{"formula": "non-crystalline In–Ga–Zn oxide with [In]:[Ga]:[Zn] = 2:1:3", "case": "O atom (bonded to 1 In, 1 Ga and 2 Zn; 2.46 Å from the defect) at an O vacancy with one H 2.6 Å away (charge -1; as H on metal; the missing O was bonded to 3 In and 1 Zn; the metals nearest to the vacant site are In at 1.8 Å, Zn at 2.3 Å, In at 2.3 Å, In at 2.6 Å and Zn at 2.8 Å)", "xc": "DFT (r2SCAN)", "remark": "such values missed their lab check; a learned potential made the glass; it may ionize in a larger cell; metals trap two of the electrons, and in HSE06 such forms are almost never as stable as charge +1", "C_Q(¹⁷O) [MHz]": 3.03, "EFG asymmetry parameter η": 0.55}
{"formula": "amorphous indium zinc oxide with an atomic In:Zn ratio of 5:1", "case": "O atom (bonded to 3 In and 1 Zn; 3.72 Å from the defect) at an O vacancy holding one H (charge +1; as H on metal; the missing O was bonded to 2 In and 1 Zn; nearest metals Zn at 1.9 Å, In at 2.2 Å, In at 2.5 Å, Zn at 3.2 Å and In at 3.2 Å)", "xc": "HSE06 on r2SCAN geometries", "remark": "such values missed their lab check; a learned potential made the glass; the sign means little, as η is near 1", "C_Q(¹⁷O) [MHz]": -3.62}
{"formula": "amorphous In-Ga-Zn oxide (In:Ga:Zn = 3:2:1)", "case": "O atom (bonded to 3 In and 1 Zn; 3.17 Å from the defect) at an O vacancy (charge +2; the missing O was bonded to 2 In and 1 Ga; nearest metals Ga at 2.1 Å, In at 2.4 Å, In at 2.4 Å, In at 3.5 Å and Ga at 3.7 Å)", "xc": "DFT (r2SCAN)", "remark": "such values missed their lab check; a learned potential made the glass", "C_Q(¹⁷O) [MHz]": -3.54, "EFG asymmetry parameter η": 0.69}
{"formula": "amorphous indium gallium oxide with an atomic In:Ga ratio of 3:1", "case": "O atom (bonded to 3 In and 1 Ga; 3.94 Å from the defect) at interstitial H (charge +1; as a hydroxyl; nearest metals Ga at 2.5 Å, In at 2.5 Å, Ga at 2.7 Å, In at 2.7 Å and Ga at 3.0 Å)", "xc": "DFT (r2SCAN)", "remark": "such values missed their lab check; a learned potential made the glass; includes a lasting rearrangement of the glass", "C_Q(¹⁷O) [MHz]": 2.39, "EFG asymmetry parameter η": 0.79}
{"formula": "non-crystalline In–Ga–Zn oxide with [In]:[Ga]:[Zn] = 1:1:4", "case": "O atom (bonded to 4 Zn; 2.98 Å from the defect) at interstitial H (charge +1; as a hydroxyl; nearest metals Zn at 2.4 Å, Ga at 2.4 Å, Zn at 2.6 Å, In at 2.7 Å and Ga at 2.8 Å)", "xc": "DFT (r2SCAN)", "remark": "such values missed their lab check; a learned potential made the glass; includes a lasting rearrangement of the glass", "C_Q(¹⁷O) [MHz]": 1.93, "EFG asymmetry parameter η": 0.59}
{"formula": "amorphous gallium zinc oxide with an atomic Ga:Zn ratio of 1:5", "case": "O atom (bonded to 4 Zn at 1.95 to 2.02 Å) (the higher in coupling of 2 such), quenched structure 3, no defects", "xc": "LAK on r2SCAN geometries", "remark": "such values missed their lab check; a learned potential made the glass", "C_Q(¹⁷O) [MHz]": 2.15}
{"formula": "non-crystalline In–Ga–Zn oxide with [In]:[Ga]:[Zn] = 2:3:1", "case": "O atom (neighbours Ga at 1.85 Å (which has 4 O), In at 2.09 Å (5 O), In at 2.14 Å (4 O); 2.57 Å from the defect) at an O vacancy (charge +2; the missing O was bonded to 3 In; nearest metals In at 2.2 Å, In at 2.4 Å, In at 2.7 Å, Ga at 2.8 Å and Zn at 3.3 Å)", "xc": "DFT (r2SCAN)", "remark": "such values missed their lab check; a learned potential made the glass", "C_Q(¹⁷O) [MHz]": 6.27, "EFG asymmetry parameter η": 0.43}
{"formula": "amorphous indium zinc oxide with an atomic In:Zn ratio of 1:5", "case": "O atom (bonded to 1 In and 3 Zn at 1.97 to 2.11 Å), quenched structure 4, no defects", "xc": "r2SCAN with semicore states", "remark": "such values missed their lab check; a learned potential made the glass", "C_Q(¹⁷O) [MHz]": 3.19}
{"formula": "amorphous indium zinc oxide with an atomic In:Zn ratio of 1:3", "case": "O atom (bonded to 4 Zn; 3.21 Å from the defect) at an O vacancy (charge 0; the missing O was bonded to 2 In and 2 Zn; nearest metals Zn at 1.8 Å, In at 2.2 Å, In at 2.2 Å, Zn at 2.4 Å and Zn at 3.1 Å)", "xc": "DFT (r2SCAN)", "remark": "such values missed their lab check; a learned potential made the glass; it may ionize in a larger cell", "C_Q(¹⁷O) [MHz]": 2.31, "EFG asymmetry parameter η": 0.73}
{"formula": "amorphous indium zinc oxide with an atomic In:Zn ratio of 2:1", "case": "O atom (bonded to 3 In; to 3 In and 1 Zn without the defect; 2.40 Å from the defect) at an O vacancy (charge +2; the missing O was bonded to 4 In; nearest metals In at 2.3 Å, In at 2.4 Å, In at 2.5 Å, In at 2.8 Å and Zn at 3.4 Å)", "xc": "HSE06 on r2SCAN geometries", "remark": "such values missed their lab check; a learned potential made the glass", "C_Q(¹⁷O) [MHz]": 5.12}
{"formula": "amorphous indium gallium oxide with an atomic In:Ga ratio of 2:1", "case": "O atom (bonded to 3 In and 1 Ga; 3.53 Å from the defect) at interstitial H (charge -1; as a hydroxyl; nearest metals Ga at 2.5 Å, In at 2.6 Å, In at 2.7 Å, Ga at 2.8 Å and In at 3.5 Å)", "xc": "HSE06 on r2SCAN geometries", "remark": "such values missed their lab check; a learned potential made the glass; it may ionize in a larger cell; metals trap two of the electrons, and in HSE06 such forms are almost never as stable as charge +1", "C_Q(¹⁷O) [MHz]": 2.71}
{"formula": "a-Ga2O3", "case": "O atom (bonded to 3 Ga; to 4 Ga without the defect; 2.73 Å from the defect) at an O vacancy (charge 0; the missing O was bonded to 3 Ga; nearest metals Ga at 1.6 Å, Ga at 1.7 Å, Ga at 1.8 Å, Ga at 3.2 Å and Ga at 3.4 Å)", "xc": "HSE06 on r2SCAN geometries", "remark": "such values missed their lab check; a learned potential made the glass", "C_Q(¹⁷O) [MHz]": 4.34}